Calculated properties

O* + NH* → N* + OH* on Mo(110) / rev-vdW-DF2 / d(N–H) at the transition state for the bond being cleaved 1.40 Å / dTS(H-O), forming bond 1.22 Å / absolute value of the transition-state imaginary frequency, frozen slab 1521 cm^-1 / net adsorbate charge at the transition state from Bader analysis -1.88 e / zero-point energy correction to the forward activation energy -0.12 eV
the reaction NH3* → NH2* + H* on Mo/N-terminated β-Mo2N(001) / rev-vdW-DF2 / d(N–H) at the transition state for the bond being cleaved 1.48 Å / absolute value of the transition-state imaginary frequency, frozen slab 1375 cm^-1 / net adsorbate charge at the transition state from Bader analysis -0.42 e / zero-point energy correction to the forward activation energy -0.25 eV
reaction Ta(N(CH3)2)(NH)* → Ta(N(CH3)2)N* + H* on N-terminated ε-TaN(10-11) / rev-vdW-DF2 / d(N–H) at the transition state for the bond being cleaved 1.30 Å / absolute value of the transition-state imaginary frequency, frozen slab 1264 cm^-1 / net adsorbate charge at the transition state from Bader analysis 0.24 e / zero-point energy correction to the forward activation energy -0.13 eV
CNH(ads) → CN(ads) + H(ads) on the Ru(0001) surface / rev-vdW-DF2 / d(N–H) at the transition state for the bond being cleaved 1.40 Å / absolute value of the transition-state imaginary frequency, frozen slab 1129 cm^-1 / net adsorbate charge at the transition state from Bader analysis -0.65 e / zero-point energy correction to the forward activation energy -0.19 eV